With r2SCAN + a Boltzmann size-effect model, we obtain for B2 AlOs ((001) single crystal, transport along [100], fully diffuse surface scattering (p = 0)) (remark: not checked against measurements; its bulk resistivity comes from a calculation that missed its lab check) a resistivity of a 5 nm wide square wire at 295 K of 13.8 μΩ-cm, a resistivity of a 10 nm wide square wire at 295 K of 10.1 μΩ-cm and a resistivity of a 20 nm wide square wire at 295 K of 8.17 μΩ-cm. Calculations on an O atom (bonded to 3 In and 1 Ga at 1.99 to 2.16 Å) in amorphous In-Ga-Zn oxide (In:Ga:Zn = 10:1:1) (defect-free, quenched sample 2) with LAK on r2SCAN geometries (remark: such values missed their lab check; a learned potential made the glass) yield a ¹⁷O quadrupole coupling constant (C_Q) of -1.79 MHz. With HISS, we obtain for an O vacancy near the interface of monoclinic-phase HfO₂(001) on an amorphous SiO₂ layer (5.9 Å into the monoclinic HfO2 from interface 1, total charge 0, reaction: among the atoms of the O vacancy + H2, a step that breaks Hf-H, Hf-H and Hf-H and forms Hf-H and Hf-H) (remark: one path at one site in one model; not checked against measurements) a reaction energy of 0.12 eV. Calculations on a free-standing 2.99 nm thick (0001) film of Ru (P63/mmc) (14 atomic layers, with 7.9 O atoms/nm² adsorbed in an ordered layer on the top face, 300 K, current along [11-20], by projection on atomic spheres) with r²SCAN (remark: a slightly lower magnetic state may exist) yield a fraction of the ballistic conductance carried by the adsorbed O atoms of 0.5 %, a ballistic conductance projected onto layer 1 from the top, normalized to the total of 8.0 %, a ballistic conductance projected onto layer 2 from the top, normalized to the total of 7.1 %, a ballistic conductance projected onto layer 3 from the top, normalized to the total of 6.2 %, a ballistic conductance projected onto layer 4 from the top, normalized to the total of 6.6 % and a ballistic conductance projected onto layer 5 from the top, normalized to the total of 6.7 %. Calculations on [NiF₂(H₂O)₄] + F⁻ = [NiF₃(H₂O)₃]⁻ + H₂O in water with ωB97M-V/SMD//B3LYP-D4 with 12 explicit outer waters (remark: this method missed its lab check; the method's mean absolute error on like measurements is 1.8 log units) yield a log stability constant (log₁₀ K) at 25 °C of -1.1 and a standard reaction Gibbs energy at 25 °C of 6.3 kJ/mol. With r2SCAN on HSE06 geometries, we obtain for interstitial P in zinc-blende InP (F-43m) (charge 0, spin 1/2, about Cs symmetry, nucleus: In with 4 P at 2.45 to 2.60 Å, 2.45 Å from the atom with the most spin) (remark: the isotropic part lacks core polarization; in a test radical the isotropic part was over 25% off the all-electron value) a ¹¹⁵In isotropic hyperfine constant of -83.7 MHz and a ¹¹⁵In dipolar hyperfine coupling T (A∥ = A_iso + 2T) of -5.44 MHz. With RPBE//r2SCAN+rVV10, we obtain for the reaction O-HfCl3* + tBuOH → O-HfCl2(OtBu)* + HCl (co-reactant's ligand exchange; following O-H* + HfCl4 → O-HfCl3* + HCl; the grafted Hf is bonded to one O and one OH of the surface) on OH-terminated α-cristobalite SiO₂(101), 4.9 single SiOH/nm² (cell cross-section 1.63 nm² parallel to the surface) (remark: not checked against measurements) a reactant adsorption energy (negative if bound) of -0.05 eV, a reaction energy from separated reactants to separated products of 0.34 eV, a best-site reaction energy including product desorption, from separated reactants to separated products (best of the sites found) of 0.30 eV, a reaction energy to the adsorbed product state, referenced to the separated reactants, before desorption of 0.44 eV and an E_des (product) of -0.10 eV. Calculations on NH₃ adsorbed on hydroxylated monoclinic ZrO₂(-111), with 2.3 terminal OH, 2.3 bridging OH and 2.3 H₂O per nm² (adsorbed without dissociation, 0.75/nm²) with r2SCAN+rVV10 yield a Bader charge on the adsorbate (net, positive for electron loss) of 0.08 e and a vacuum level shift upon adsorption of -0.44 eV.